PBE gives W3Nb [No. 123] a computed band gap of 0.00 eV.
r²SCAN gives NbIr [P4/mmm] a density of states within about 0.2 eV of the Fermi level of 0.777 states/eV per atom and a mean Fermi velocity of 6.417 10⁵ m/s.
PBE predicts that AlSnCoRu [No. 99] has a lattice constant a of 3.100 Å, a lattice constant c of 6.003 Å, a density of 8.799 g/cm³, a mean distance to the nearest neighbour of 2.626 Å, a shortest distance from Ru to its first shell of neighbours of 2.616 Å and a longest distance from Ru to its first shell of neighbours of 3.148 Å.
PBEsol gives NbBSi2 [R3m] (+1.5% biaxial strain in the (0001) plane) a computed band gap of 0.00 eV.
PBEsol gives a free-standing 2D crystal of ordered In0.5Ga0.5Se (uniaxial Δa/a_0 = +3.2%, with a the shortest lattice vector) (remark: doubtful) an ionization potential of 5.83 eV.
PBEsol predicts that TiSiN2O [No. 9] ((010) in-plane biaxial strain of +2.4%) has an energy relative to the unstrained cell of 8.678 meV/atom and a mean in-plane stress, positive in tension of 4.453 GPa.
PBEsol gives ordered Ge0.5Si0.5O2 [No. 65] (ε_[001] = +2%, uniaxial) a lattice constant a of 6.039 Å, a lattice constant b of 6.108 Å, a lattice constant c of 2.851 Å, a density of 5.202 g/cm³, a mean distance to the nearest neighbour of 1.818 Å and a shortest distance from O to its first shell of neighbours of 1.792 Å.
r²SCAN predicts that Zr3N2 [No. 167] ((10-10) in-plane biaxial strain of -0.5%) has a density of states within about 0.2 eV of the Fermi level of 0.388 states/eV per atom.